{"compound": "ThLa₂C₂", "space_group": "No. 164", "method": "PBEsol", "lowest principal resistivity ρ_min at 300 K (phonon scattering only) [μΩ cm]": 32.86, "ratio of the largest to the smallest principal resistivity": 4.25, "electron-phonon resistivity at 77 K in the Ziman approximation [μΩ cm]": 5.75, "temperature coefficient of the phonon-limited resistivity at 300 K [% per K]": 0.39, "τ_Drude(300 K) [fs]": 10.2, "plasma frequency (PBEsol) [eV]": 3.30}
{"compound": "MnNiGe", "space_group": "F-43m", "method": "PBEsol", "lowest principal resistivity ρ_min at 300 K (phonon scattering only) [μΩ cm]": 11.49, "mean current spin polarization ⟨P⟩ (e-ph scattering only) [%]": 100, "magnitude of the average transport spin polarization (electron–phonon scattering only) [%]": 100, "highest spin polarisation of the phonon-limited conductivity along any direction [%]": 100}
{"compound": "antiperovskite NiMn₃N", "method": "PBEsol", "lowest principal resistivity ρ_min at 300 K (phonon scattering only) [μΩ cm]": 143.59, "magnitude of the average transport spin polarization (electron–phonon scattering only) [%]": 0.0, "highest spin polarisation of the phonon-limited conductivity along any direction [%]": 0.0}